- Sr3VN3 (Cmcm): BLYP (remark: doubtful) hole effective mass (harmonic mean over directions) 1.910 m₀
- Li4In2Al2Se3S5 (P1), -0.5% biaxial strain in the (100) plane: PBEsol (remark: doubtful) hole effective mass (harmonic mean over directions) 0.623 m₀
- monoclinic Al2GaIn3As5P (Cm): MS0 hole effective mass (harmonic mean over directions) 0.161 m₀, median of the optical transition energies 4.246 eV
- orthorhombic SnPbS2 (Amm2), biaxial ε∥ = +1%, (001) plane: HISS (remark: doubtful) hole effective mass (harmonic mean over directions) 0.220 m₀